Simulation summary

Within r2SCAN on r2SCAN+rVV10 geometries, a surface W atom (bonded to H and 10 W; level with the adsorbate-free surface's top heavy atom; one of 3 alike) beside reacted SiH2 (split into Si (on W) and 2 × H (on W)) on pristine W(110) (coverage 0.88 per nm²) (remark: other products may be lower) is found to have a Bader charge of W (ground state) of 0.12 e, a Bader charge of W (with the core hole, counting its charge) of -0.46 e and a range of the initial-state W 4f7/2 shifts over the like atoms (highest less lowest) of 0.10 eV.